{"compound": "Ca3MgRu2Si2", "space_group": "P4/nmm", "method": "r2SCAN+rVV10", "density [g/cm³]": 3.57, "energy above competing phases [meV/atom]": 32, "cohesive energy [eV/atom]": 4.46, "states at Fermi level [per eV per atom]": 0.61}
{"compound": "VSn3", "space_group": "P42/mnm", "method": "DFT-r2SCAN", "density [g/cm³]": 7.14, "states at Fermi level [per eV per atom]": 0.608}
{"compound": "Ir2Be2Zn", "space_group": "P4/mbm", "method": "DFT-r2SCAN", "density [g/cm³]": 13.77, "energy above competing phases [meV/atom]": 49, "cohesive energy [eV/atom]": 5.14, "states at Fermi level [per eV per atom]": 0.24}
{"compound": "Zr7TiNi7As8H", "space_group": "Pm", "method": "DFT-r2SCAN", "density [g/cm³]": 7.79, "energy above competing phases [meV/atom]": 53, "cohesive energy [eV/atom]": 5.18, "states at Fermi level [per eV per atom]": 0.45}
{"compound": "Sr4Pb3Cu2S8", "space_group": "C2/m", "method": "DFT-r2SCAN", "density [g/cm³]": 5.29, "energy above competing phases [meV/atom]": 31, "cohesive energy [eV/atom]": 4.17}
{"compound": "CaV2O5", "space_group": "Pmmn", "method": "DFT-r2SCAN", "density [g/cm³]": 3.70, "energy above competing phases [meV/atom]": -13, "cohesive energy [eV/atom]": 6.12}
{"compound": "NiSn3Sb4", "space_group": "I-42m", "method": "HSE06+D3", "density [g/cm³]": 6.15, "energy above competing phases [meV/atom]": 181}
{"compound": "K2LiVO4", "space_group": "C2/m", "method": "DFT-r2SCAN", "density [g/cm³]": 2.77, "energy above competing phases [meV/atom]": -13, "cohesive energy [eV/atom]": 4.86}
{"compound": "Ge31As12", "space_group": "R32", "method": "DFT-r2SCAN", "density [g/cm³]": 4.57, "energy above competing phases [meV/atom]": 64, "cohesive energy [eV/atom]": 3.57}
{"compound": "Zr4TlC3Sb", "space_group": "R3m", "method": "DFT-r2SCAN", "density [g/cm³]": 7.86, "energy above competing phases [meV/atom]": 62, "cohesive energy [eV/atom]": 6.37, "states at Fermi level [per eV per atom]": 0.29}
{"compound": "TlAgMgCdSe4", "space_group": "P3m1", "method": "DFT-r2SCAN", "density [g/cm³]": 5.82, "energy above competing phases [meV/atom]": 145, "cohesive energy [eV/atom]": 2.77}
{"compound": "Zr5Cd2B8Bi", "space_group": "P3m1", "method": "DFT-r2SCAN", "density [g/cm³]": 7.33, "cohesive energy [eV/atom]": 5.95, "states at Fermi level [per eV per atom]": 0.251}
{"compound": "SnGeSi8", "space_group": "Cm", "method": "DFT-r2SCAN", "density [g/cm³]": 3.20, "energy above competing phases [meV/atom]": 50, "cohesive energy [eV/atom]": 4.40}
{"compound": "HgSn8Se8", "space_group": "P213", "system": "non-spin-polarized", "method": "r2SCAN+rVV10", "density [g/cm³]": 5.98, "cohesive energy [eV/atom]": 3.32}
{"compound": "AgGa5Se8", "space_group": "P-4", "method": "r2SCAN+rVV10", "density [g/cm³]": 5.32, "energy above competing phases [meV/atom]": 13, "cohesive energy [eV/atom]": 3.47}
{"compound": "Ca7Mg2Sb2Te6", "space_group": "P-3m1", "method": "r2SCAN+rVV10", "density [g/cm³]": 4.23, "energy above competing phases [meV/atom]": 4, "cohesive energy [eV/atom]": 3.95}
{"compound": "Ga8SbBr8Cl7", "space_group": "P1", "method": "rev-vdW-DF2", "density [g/cm³]": 3.65}
{"compound": "BaLa2Cu2O7", "space_group": "I4/mmm", "method": "DFT-r2SCAN", "density [g/cm³]": 6.99, "energy above competing phases [meV/atom]": 6, "cohesive energy [eV/atom]": 5.50}
{"compound": "LiGdMg2(BF4)8", "space_group": "P-1", "method": "r2SCAN+rVV10", "density [g/cm³]": 3.08, "cohesive energy [eV/atom]": 5.32}
{"compound": "MgTi3C2N2", "space_group": "I4/mmm", "method": "DFT-r2SCAN", "density [g/cm³]": 4.60, "energy above competing phases [meV/atom]": 90, "cohesive energy [eV/atom]": 6.27, "states at Fermi level [per eV per atom]": 0.07}
{"compound": "cubic perovskite RbPaO3", "method": "DFT-r2SCAN", "density [g/cm³]": 7.19, "energy above competing phases [meV/atom]": -161, "cohesive energy [eV/atom]": 6.49}
{"compound": "Bi3SbTeSe3S4", "space_group": "Cm", "method": "vdW-DF-cx", "density [g/cm³]": 6.50, "energy above competing phases [meV/atom]": 52}
{"compound": "NaSi5As2", "space_group": "C2/m", "method": "DFT-r2SCAN", "density [g/cm³]": 2.92, "cohesive energy [eV/atom]": 3.95}
{"compound": "K2MoSi3O9", "space_group": "P-1", "method": "r2SCAN+U", "density [g/cm³]": 3.26, "energy above competing phases [meV/atom]": -29}